Calculations on the (010) surface of Cu3Nb2O8 (P-1) (14.4 Å film) with vdW-DF2 (remark: not the ground state) yield a density of states within about 0.2 eV of the Fermi level of 0.469 states/eV per atom, a spin polarisation near the Fermi level of -6.18 % and a largest spin moment on one atom of 0.543 μB.
With r²SCAN+rVV10, we obtain for CaPd4In2 (P42/mnm) a volume of 19.1 Å³ per atom.
Calculations on TaNbPt4Al10 (Cmmm) with r²SCAN+rVV10+SOC yield a density of states within about 0.4 eV of the Fermi level of 0.374 states/eV per atom.
With TM, we obtain for the (100) surface of Li2TlAsS4 (I-42m) (6.6 Å film) an electron affinity of 3.79 eV.
With r²SCAN+rVV10, we obtain for the (101̄0) face of Sr-Ni-Cu compound Sr₂NiCu (P6₃/mmc) (10.8 Å thin film) a surface energy of 0.91 J/m².
Calculations on GaIn₂P₂Sb (Cm) with SevenNet-l3i5 (machine-learned potential) yield a volume of 27.4 Å³ per atom.
With r²SCAN, we obtain for CrPt4Cu3 (C2/m) (remark: doubtful: the average over energy may be far from the value at the Fermi level itself, and can even change the other way) a spin polarisation near the Fermi level of 23.71 %.
With r²SCAN, we obtain for the (010) face of cesium lead tin telluride Cs₂PbSn₂Te₄ (C2/m) (8.8 Å thin film) an ionization potential of 4.62 eV.
Calculations on CaF2-type platinum dialuminide with r²SCAN+rVV10 yield a density of states within about 0.4 eV of the Fermi level of 0.372 states/eV per atom.
With PBEsol, we obtain for the (110) surface of In8Sn (I4/mmm) (6.8 Å film) a surface energy of 0.48 J/m².
With SevenNet-0 (machine-learned potential), we obtain for Zn substituting for W in δ-WN (P-6m2) (1 in 18) a substitution energy of 0.78 eV.
Calculations on the iron cobalt boride Fe₁₁CoB₄ (Pm) with PET-OMat-S (machine-learned potential) yield a transverse speed of sound in a polycrystal of 3.687 km/s and an elastic Debye temperature of 571.8 K.